According to DFT (r2SCAN), Zn2PdY3 (P4/mmm) has a unit-cell parameter a of 3.546 Å, a c of 10.58 Å, a volumetric mass density of 6.292 g/cc, an average nearest-neighbor distance of 3.049 Å, a smallest first-neighbour distance of zinc of 3.060 Å and a longest Zn bond length in the first coordination shell of 3.546 Å.

According to PET-MAD-S 1.6 (machine-learned potential), Hg2RaP2 (P-3m1) has a cell volume per atom of 27 Å³/atom.